r²SCAN with HSE06 band edges run on YAB (YAl3(BO3)4) (space group R32), B_Al (remark: further charges may be stable) finished: acceptor ionization energy (0/1-) = 6.31 eV, (0/1-) acceptor level below the conduction band = 1.05 eV, (1-/2-) double acceptor level above the valence band = 6.57 eV, (1-/2-) double acceptor level below the conduction band = 0.80 eV
r²SCAN with HSE06 band edges run on Ba3Al(BO3)3 (space group R-3), Mg_Al, 3a position with (x, y, z) = (0, 0, 0) (remark: further charges may be stable) finished: acceptor ionization energy (0/1-) = 1.23 eV, (0/1-) acceptor level below the conduction band = 5.11 eV